Simulation summary

Within PBEsol, a (111)-oriented surface of L12 AuCu3 (d_slab = 4.3 Å) (remark: doubtful: the k-mesh, or the interpolation on it, may be too coarse) is found to have a work function of 5.0 eV.

Within PBE, a (110)-oriented surface of MgPb (P4/mmm) (d_slab = 15.7 Å) is found to have a work function of 3.8 eV.

Within r2SCAN, a (10-10)-oriented surface of C14 Laves phase Cu3Mg2Si (d_slab = 8.6 Å) is found to have a work function of 4.0 eV.

A slab model of the (001) surface of Ge4NbSi2Ta2 (film thickness ~13 Å, plane indexed on the ordered lattice) was studied in LDA, where its work function equals 4.6 eV.

Within PBEsol, the (001) surface of IrO2 (P42/mnm) (9.5 Å film) is found to have a work function of 5.1 eV.

Within PBEsol, the (010) surface of TaW (Cmme) (9.2 Å film) is found to have a work function of 4.9 eV.

Within HSE03, a slab model of the (101) surface of Ni2S2Tl (about 7 Å thick, with selenium in place of the outermost sulfur) (remark: doubtful: this k-mesh is coarse for a metal) is found to have a work function of 4.6 eV.

A (0001)-oriented surface of hcp Ru (d_slab = 8.5 Å) was studied in MS2, where its work function equals 5.1 eV. Experimentally, it has a work function of 5.4 eV (hcp, single crystal, (0001) face).